1. a-InGaO (In:Ga = 1:2), Ga atom (bonded to 4 O at 1.81 to 1.90 Å), non-defective cell, melt-quench realization 3: DFT (r2SCAN) (remark: such values missed their lab check; a learned potential made the glass) gallium-71 quadrupolar coupling C_Q 21.1 MHz, asymmetry parameter η of the electric field gradient tensor 0.35
2. a-InGaO (In:Ga = 1:5), Ga atom (bonded to 4 O; 3.05 Å from the defect) at an O vacancy holding one H (charge +1; as H on metal; the missing O was bonded to 3 Ga; nearest metals Ga at 1.8 Å, Ga at 2.0 Å, Ga at 2.1 Å, Ga at 3.1 Å and Ga at 3.6 Å): LAK on r2SCAN geometries (remark: such values missed their lab check; a learned potential made the glass) gallium-71 quadrupolar coupling C_Q -14.6 MHz
3. amorphous In-Ga oxide (In:Ga = 2:1), Ga atom (neighbours O at 1.81, 1.87, 1.88 and 1.94 Å; nearest metal Ga at 2.89 Å; 2.6 Å from the defect) at an O vacancy (charge +2; the missing O was bonded to 2 In and 1 Ga; nearest metals Ga at 2.6 Å, In at 2.6 Å, In at 2.8 Å, In at 3.2 Å and In at 3.4 Å): LAK on r2SCAN geometries (remark: such values missed their lab check; a learned potential made the glass; includes a lasting rearrangement of the glass) gallium-71 quadrupolar coupling C_Q 33.1 MHz, asymmetry parameter η of the electric field gradient tensor 0.27
4. a-GaZnO (Ga:Zn = 2:1), Ga atom (bonded to 4 O; to 5 O without the defect; 2.55 Å from the defect) at an O vacancy (charge +2; the missing O was bonded to 2 Ga and 1 Zn; nearest metals Zn at 1.7 Å, Ga at 2.2 Å, Ga at 2.6 Å, Ga at 3.1 Å and Zn at 3.1 Å): DFT (r2SCAN) (remark: such values missed their lab check; a learned potential made the glass; includes a lasting rearrangement of the glass) gallium-71 quadrupolar coupling C_Q 21.6 MHz, asymmetry parameter η of the electric field gradient tensor 0.27
5. amorphous Ga-Zn oxide (Ga:Zn = 5:1), Ga atom (bonded to 4 O at 1.80 to 1.89 Å) (the 2nd highest in coupling of 3 such), defect-free, quenched sample 5: HSE06 on r2SCAN geometries (remark: such values missed their lab check; a learned potential made the glass; the sign means little, as η is near 1) gallium-71 quadrupolar coupling C_Q -18.1 MHz
6. amorphous In-Ga oxide (In:Ga = 1:1), Ga atom (with a share of the trapped electrons; neighbours O at 1.84, 1.94, 2.06 and 2.21 Å; nearest metal In at 2.69 Å; 1.7 Å from the defect) at an O vacancy holding one H (charge -1; as H on metal; the missing O was bonded to 3 In and 1 Ga; nearest metals Ga at 1.7 Å, In at 2.0 Å, In at 2.4 Å, In at 2.7 Å and In at 2.9 Å): DFT (r2SCAN) (remark: such values missed their lab check; a learned potential made the glass; the structure isn't a minimum in HSE06; it may ionize in a larger cell; metals trap two of the electrons, and in HSE06 such forms are almost never as stable as charge +1) gallium-71 quadrupolar coupling C_Q 20.9 MHz, asymmetry parameter η of the electric field gradient tensor 0.81
7. a-GaZnO (Ga:Zn = 1:1), Ga atom (bonded to 5 O; 3.90 Å from the defect) at interstitial H (charge +1; as a hydroxyl; nearest metals Ga at 2.3 Å, Zn at 2.4 Å, Zn at 2.5 Å, Ga at 2.7 Å and Ga at 2.8 Å): HSE06 on r2SCAN geometries (remark: such values missed their lab check; a learned potential made the glass) gallium-71 quadrupolar coupling C_Q -14.4 MHz
8. Ga2O3 in the amorphous state, Ga atom (bonded to 4 O; 3.63 Å from the defect) at interstitial H (charge -1; as a hydroxyl; nearest metals Ga at 2.4 Å, Ga at 2.5 Å, Ga at 2.7 Å, Ga at 2.9 Å and Ga at 3.2 Å): LAK on r2SCAN geometries (remark: such values missed their lab check; a learned potential made the glass; metals trap two of the electrons; includes a lasting rearrangement of the glass) gallium-71 quadrupolar coupling C_Q 7.7 MHz
9. amorphous In-Ga-Zn oxide (In:Ga:Zn = 1:4:1), Ga atom (bonded to 4 O; 2.73 Å from the defect) at interstitial H (charge +1; as a hydroxyl; nearest metals Ga at 2.3 Å, Ga at 2.4 Å, Ga at 2.7 Å, Ga at 3.0 Å and Ga at 3.0 Å): DFT (r2SCAN) (remark: such values missed their lab check; a learned potential made the glass) gallium-71 quadrupolar coupling C_Q 21.6 MHz, asymmetry parameter η of the electric field gradient tensor 0.49
10. amorphous multicomponent oxide with In, Ga and Zn cations in a mole ratio of 1:2:1, Ga atom (bonded to 4 O at 1.80 to 1.89 Å) (the lower in coupling of 2 such), non-defective cell, melt-quench realization 5: DFT (r2SCAN) (remark: such values missed their lab check; a learned potential made the glass) gallium-71 quadrupolar coupling C_Q 17.6 MHz, asymmetry parameter η of the electric field gradient tensor 0.57
11. amorphous multicomponent oxide with In, Ga and Zn cations in a mole ratio of 1:3:2, Ga atom (with a share of the trapped electrons; neighbours O at 1.83, 2.02 and 2.05 Å; nearest metal Zn at 2.37 Å; 1.56 Å from the defect) at an O vacancy holding one H (charge -1; as H on metal; the missing O was bonded to 2 Ga and 1 Zn; nearest metals Ga at 1.6 Å, Zn at 1.7 Å, Ga at 1.9 Å, Ga at 2.9 Å and Zn at 3.4 Å): LAK on r2SCAN geometries (remark: such values missed their lab check; a learned potential made the glass; it may ionize in a larger cell; metals trap two of the electrons, and in HSE06 such forms are almost never as stable as charge +1) gallium-71 quadrupolar coupling C_Q -44.7 MHz, asymmetry parameter η of the electric field gradient tensor 0.17
12. amorphous multicomponent oxide with In, Ga and Zn cations in a mole ratio of 3:1:1, Ga atom (bonded to 4 O; 3.89 Å from the defect) at an O vacancy (charge +2; the missing O was bonded to 2 In and 1 Ga; nearest metals Ga at 2.1 Å, In at 2.2 Å, In at 2.3 Å, In at 3.1 Å and Zn at 3.4 Å): HSE06 on r2SCAN geometries (remark: such values missed their lab check; a learned potential made the glass) gallium-71 quadrupolar coupling C_Q -17.0 MHz
13. a-GaZnO (Ga:Zn = 1:2), Ga atom (bonded to 5 O; 2.40 Å from the defect) at interstitial H (charge +1; as a hydroxyl; nearest metals Ga at 2.4 Å, Zn at 2.5 Å, Zn at 2.6 Å, Zn at 2.8 Å and Ga at 2.9 Å): LAK on r2SCAN geometries (remark: such values missed their lab check; a learned potential made the glass; includes a lasting rearrangement of the glass) gallium-71 quadrupolar coupling C_Q -12.7 MHz
14. amorphous multicomponent oxide with In, Ga and Zn cations in a mole ratio of 3:2:1, Ga atom (bonded to 4 O; 3.39 Å from the defect) at an O vacancy holding one H (charge +1; as H on metal; the missing O was bonded to 1 Ga and 3 Zn; nearest metals Ga at 1.8 Å, Zn at 2.1 Å, Zn at 2.4 Å, Zn at 2.5 Å and In at 3.2 Å): DFT (r2SCAN) (remark: such values missed their lab check; a learned potential made the glass) gallium-71 quadrupolar coupling C_Q 21.6 MHz, asymmetry parameter η of the electric field gradient tensor 0.47
15. a-GaZnO (Ga:Zn = 1:5), Ga atom (bonded to 4 O; 3.14 Å from the defect) at an O vacancy (charge +2; the missing O was bonded to 1 Ga and 2 Zn; nearest metals Zn at 2.0 Å, Zn at 2.7 Å, Ga at 2.7 Å, Zn at 2.8 Å and Zn at 3.0 Å): LAK on r2SCAN geometries (remark: such values missed their lab check; a learned potential made the glass; includes a lasting rearrangement of the glass) gallium-71 quadrupolar coupling C_Q 14.9 MHz
16. amorphous multicomponent oxide with In, Ga and Zn cations in a mole ratio of 1:3:6, Ga atom (bonded to 4 O; 3.95 Å from the defect) at interstitial H (charge -1; as H on metal; nearest metals Zn at 1.7 Å, Ga at 1.9 Å, Zn at 2.1 Å, Ga at 2.4 Å and Zn at 2.9 Å): HSE06 on r2SCAN geometries (remark: such values missed their lab check; a learned potential made the glass; usually not the lowest form at this charge) gallium-71 quadrupolar coupling C_Q 17.3 MHz